ωB97M-V/SMD//B3LYP-D4 predicts that Si-Br bond cleavage in Si(SiH$_{3}$)$_{3}$-Br (cluster model of halogen-etched Si) by aqueous OH⁻ (microsolvated with 1 extra H2O, 1 mol·L⁻¹ etchant, adduct-free direct route) (remark: this method missed its lab check; rough, as its top isn't a saddle; with so few waters the barrier may be far off) has a largest free energy barrier at 25 °C measured from the reactants or any preceding minimum of 28.7 kJ mol⁻¹ and a base-10 logarithm of the per-bond Eyring rate in s⁻¹ at 25 °C and an etchant concentration of 1 mol L⁻¹ of 7.8.

B3LYP-D4/C-PCM predicts that the intermediate in the aqueous cleavage of the Ga-N bond of GaCl2(H2O)-NH2 (a cluster model of GaN) by HF (3 further explicit waters, etchant at 1 mol/L, a path on which the metal first binds the new group; at this point: with the bond whole and a new group other than water on the metal) has a r(Ga–N_leaving) of 2.062 angstrom, a d(Ga–F) of the new bond of 1.894 angstrom and an entering group–reaction centre–leaving group bond angle of 169 deg.

r²SCAN ΔSCF on r²SCAN+rVV10 geometries gives a C atom (in C4H9O; bonded to 3 H and C; one of 3 alike) of reacted tBuOH (split into C4H9O (on Si) and H (on Ge)) on Si$_{0.5}$Ge$_{0.5}$(100)-(2×1) with the dangling bond of every dimer atom saturated by one H (surface concentration Γ = 0.82 nm⁻²) (remark: one random arrangement of the alloy; other products may be lower) a C 1s BE (vs. E$_{vac}$ of the adsorbate-free surface, one-point calibration to experiment) of 289.49 eV.

r2SCAN gives an O atom (bonded to 3 In and 1 Zn; 2.78 Å from the defect) at an O vacancy with one H 3.5 Å away (charge -1; as H on metal; the missing O was bonded to 1 Ga and 3 Zn; the metals nearest to the vacant site are Zn at 1.5 Å, Ga at 1.7 Å, Zn at 2.0 Å, In at 3.3 Å and Ga at 3.5 Å) in amorphous InGaZnO_x (In/Ga/Zn molar ratio 3/2/1) (remark: such values missed their lab check; a learned potential made the glass; metals trap two of the electrons, and in HSE06 such forms are almost never as stable as charge +1; the sign means little, as η is near 1) a nuclear quadrupole coupling constant C_Q of ¹⁷O of -1.69 MHz and an asymmetry parameter η of the electric field gradient tensor of 0.99.

HSE06 ΔSCF on r²SCAN+rVV10 geometries predicts that a W atom (in F5W; bonded to 5 F, and to 2 O of the surface) of the adsorbed product of the step O-H* + WF6 → O-WF5* + HF on hydroxylated hexagonal La$_{2}$O$_{3}$(0001) surface at a coverage of 10.0 OH nm⁻² (surface concentration Γ = 0.83 nm⁻²) (remark: its lab check passed, but had no case like this; one of several forms of this termination; the surface is metastable, as it has a lower form; its calibration, in a metal, may not carry over; the product may have lower forms; a little less sure, as it converged slowly; less sure for a transition metal in a compound) has a W 4f7/2 BE (vs. E$_{vac}$ of the adsorbate-free surface, one-point calibration to experiment) of 40.07 eV.

rev-vdW-DF2 gives N-(trimethylsilyl)dimethylamine on clean Cu(110) (0.93 intact molecules per nm²) a length of the shortest adsorbate-to-surface N-Cu bond of 2.18 angstrom.

ωB97M-V/SMD//B3LYP-D4 predicts that the aqueous cleavage of the Si-O bond of Si(OH)2-O in the ring Si(OH)2O(SiH2O)2 (a cluster model of strained SiO2) by HO2⁻ (keeping its O-O bond) (3 further explicit waters, etchant at 1 mol/L, associative path) (remark: this method missed its lab check) has a largest free energy barrier at 25 °C measured from the reactants or any preceding minimum of 51.5 kJ mol⁻¹, a base-10 logarithm of the per-bond Eyring rate in s⁻¹ at 25 °C and an etchant concentration of 1 mol L⁻¹ of 3.8 and a base-10 logarithm of the second-order rate constant per bond in L/(mol·s) from the Eyring equation at 25 °C and infinite dilution of 7.6.

r2SCAN predicts that V_O with added H near the a-ZrO$_{2}$/a-Al$_{2}$O$_{3}$ interface (0.1 Å deep in a-Al$_{2}$O$_{3}$, measured from interface 1) (remark: one site in one model; the passivant doesn't stay bonded at the defect; the defect moves or rebonds away from this site; includes a wider rearrangement of the stack; the same calculation in HSE06 missed its lab check) has an E$_{t}$ − E$_{v}$ (+3/+1), a-ZrO$_{2}$ of 2.92 eV.

rev-vdW-DF2 predicts that the band of the Mo-O stretch of O bonded to Mo and Ti (mixed with the Ti-O stretch of O bonded to Mo and Ti; the lower in wavenumber of 2 such; one mode per cell) at the reacting site after the step MoO2Cl2 → MoO2Cl* + Cl* on bare TiN(100) (1.2 nm² cell) (remark: not checked against measurements; the product may have lower forms) has a surface-normal component of the infrared intensity per cell of 9.7 km/mol.

r²SCAN+rVV10 predicts that one Mo adatom on the Au(111) surface biaxially compressed by 1.5% (remark: this method missed its lab check on metal adatoms; one such structure, met by chance) has an E$_{ad}$ from the free atom, after surface incorporation or rearrangement of -3.460 eV.

r²SCAN-D4/SMD//B3LYP-D4 predicts that the aqueous cleavage of the Si-C bond of SiH-CH2 at a corner of the cage Si4(CH2)6, whose other corners bear H (a cluster model of SiC) by acid hydrolysis with H3O⁺ (dissociative reaction path, 1 M etchant, 3 added explicit waters) (remark: this method missed its lab check; probably too high, as the hydronium must stay beside the bond) has a G$_{rel}$ of the reactant complex (RC) at 25 °C, with the infinitely separated reactants set to zero of 34.6 kJ mol⁻¹, a TS1 free energy relative to the separate reactants at 25 °C (3 H transfers) of 157.6 kJ mol⁻¹, a Gibbs free energy of the first intermediate (bond intact) relative to the separated reactants at 25 °C of 155.6 kJ mol⁻¹, a ΔG(INT2) vs. separated reactants (bond broken, site left vacant, 25 °C) of 171.6 kJ mol⁻¹ and a relative Gibbs energy of the post-reaction complex (25 °C, separated reactants as zero) of -33.5 kJ mol⁻¹.

RPBE//rev-vdW-DF2 predicts that SiCl$_{4}$* → SiCl$_{3}$* + Cl* on Si-terminated Mo$_{3}$Si(110) with 8.9 Si/nm² preadsorbed (surface cell area 1.35 nm²) (remark: the clean surface's value is doubtful; it binds differently on the clean surface) has a ΔΔE_TS (covered − clean, each vs. gas phase) of 0.76 eV.